DFT results

PBEsol gives gallium monophosphide (space group R-3m, no. 166) ((0001) plane strained biaxially by +3.6%, remaining dimensions unchanged) a wavenumber of the lowest-lying optical phonon at the Brillouin zone centre (negative if imaginary) of 69.55 1/cm.
PBE gives YAg2 (space group I4/mmm) (on the lattice of ScAg2) a wavenumber of the lowest-lying optical phonon at the Brillouin zone centre (negative if imaginary) of 138.0 1/cm.
PET-OMat-S+D3(BJ) (machine-learned potential) predicts that B3V3N8 (space group Pm, no. 6) has a wavenumber of the lowest-lying optical phonon at the Brillouin zone centre (negative if imaginary) of -100.0 1/cm.
LDA predicts that InAlAsSb (space group P3m1) has a wavenumber of the lowest-lying optical phonon at the Brillouin zone centre (negative if imaginary) of 41.83 1/cm.
PBE gives Cd2SSe (space group P3m1, no. 156) (+0.75% [0001] uniaxial strain) a wavenumber of the lowest-lying optical phonon at the Brillouin zone centre (negative if imaginary) of 36.87 1/cm.
PET-OMat-S (machine-learned potential) gives cubic perovskite TlGeI3 a wavenumber of the lowest-lying optical phonon at the Brillouin zone centre (negative if imaginary) of -86.22 1/cm.
r²SCAN predicts that AlCu (space group P4/mmm, no. 123) (biaxial ε∥ = -1%, (110) plane) has a wavenumber of the lowest-lying optical phonon at the Brillouin zone centre (negative if imaginary) of 247.4 1/cm.
PBEsol gives calcium diiodide (space group Pnnm, no. 58) (+0.8% [010] uniaxial strain) a wavenumber of the lowest-lying optical phonon at the Brillouin zone centre (negative if imaginary) of 33.62 1/cm, an average high-frequency dielectric constant of 3.984 and a long-wavelength refractive index n∞ averaged over polarisation directions of 1.996. Experimentally, unstrained CaI2 (P-3m1) has a refractive index of 1.8 (at 410 nm).
rigid-ion Morse (force field) gives BaCaSn2O6 (space group Pm, no. 6) (remark: doubtful) a wavenumber of the lowest-lying optical phonon at the Brillouin zone centre (negative if imaginary) of 11.23 1/cm.
PBEsol predicts that PbZrO2Se (space group P4/mmm, no. 123) (under an applied pressure of 5 GPa) has a wavenumber of the lowest-lying optical phonon at the Brillouin zone centre (negative if imaginary) of -210.6 1/cm.
GFN1-xTB (tight binding) gives lonsdaleite elemental silicon a wavenumber of the lowest-lying optical phonon at the Brillouin zone centre (negative if imaginary) of 90.10 1/cm.
PBE predicts that Ta2NbC3 (space group I4/mmm, no. 139) has a wavenumber of the lowest-lying optical phonon at the Brillouin zone centre (negative if imaginary) of 132.4 1/cm.
WC predicts that wurtzite CdTe (space group P63mc) (at 0.5 GPa) has a wavenumber of the lowest-lying optical phonon at the Brillouin zone centre (negative if imaginary) of 22.58 1/cm.
PET-OMat-S (machine-learned potential) gives InGaPAs (space group R3m, no. 160) ((0001) plane strained biaxially by +1%, remaining dimensions unchanged) a wavenumber of the lowest-lying optical phonon at the Brillouin zone centre (negative if imaginary) of 54.51 1/cm.
PBE gives a two-dimensional structure of GeSSe a wavenumber of the lowest-lying optical phonon at the Brillouin zone centre (negative if imaginary) of 69.69 1/cm.
SevenNet-l3i5 (machine-learned potential) predicts that KScZr2O6 (space group P4/mmm, no. 123) has a wavenumber of the lowest-lying optical phonon at the Brillouin zone centre (negative if imaginary) of -297.0 1/cm.